crystal & space group & theory & result \\
\hline
smirnite (Bi$_{2}$O$_{5}$Te) & - & r2SCAN + spin-orbit coupling & spin splitting of the valence band 0.00 meV; spin-splitting energy ΔE (CB) 18 meV; conduction band spin splitting parameter α$_{c}$ 0.24 eV Å \\
cubic GaZnAgSc & F$\bar{4}$3m & r2SCAN & Ga 4s orbital occupancy per atom 1.4; barycentre of the filled part of the Ga 4s band referenced to the Fermi energy -6.95 eV; Ga 4p orbital occupancy per atom 2.9; barycentre of the filled part of the Ga 4p band referenced to the Fermi energy -3.14 eV \\